Computed values

formula; space group; case; theory; normal strain ε_n across the shear plane at γ = 21% [%]; normal strain ε_n across the shear plane at γ = 24.5% [%]; normal strain ε_n across the shear plane at γ = 28% [%]; normal strain ε_n across the shear plane at γ = 31.5% [%]; normal strain ε_n across the shear plane at γ = 35% [%]; normal strain ε_n across the shear plane at γ = 36.8% [%]
Si; Fd-3m; ordered alloy with B on 1 of 8 Si sites, neutral Si7B cell of symmetry P-43m, in shear on (111) along [11-2], other stresses relaxed; r2SCAN; -0.7; -0.6; -0.6; -0.7; -0.3; -0.3